| Crystal | Symmetry | Case | Theory | Result |
|---|---|---|---|---|
| Ta4AlGe | I422 | - | LDA | average volume per atom 16.2 Å³ per atom |
| Al3NiRu2 | P-3m1 | +4.5% biaxial strain in the (0001) plane, other dimensions held | vdW-DF3-opt2 | near-Fermi-level density of states (DOS, window half-width ≈ 0.2 eV) 0.266 states/eV per atom; E(ε) − E(0) 67.66 meV/atom; average in-plane stress (tensile positive) 16.75 GPa |
| Mn2CoGa | F-43m | +2.4% biaxial strain in the (111) plane | PBEsol+DMFT | largest screened d-shell local moment in the paramagnetic phase 3.395 μB; max. d-shell μ_inst 3.591 μB |
| Mo2NbC2 | R-3m | - | PBEsol | average volume per atom 11.8 Å³ per atom |